Simulation summary

According to PBE0@PBE, the (100) Cd3SSeTe surface (Imm2, No. 44) (slab thickness = 6.6 Å) has an ionisation energy of 6.3 eV.

According to PBE, the (100) Mo3WN2 surface (Imm2, No. 44) (slab thickness = 4.2 Å) has a workfunction of 3.5 eV.

According to SevenNet-l3i5+D3(BJ) (machine-learned potential), SnGe2SiO8 (P-1) has an average volume per atom of 10 Å^3/atom.

At the HSE03 level, a two-dimensional (2D) nanosheet of Sn2AsBr (Pmn2_1, No. 31) (layer count 2) shows an ionisation energy of 5.3 eV.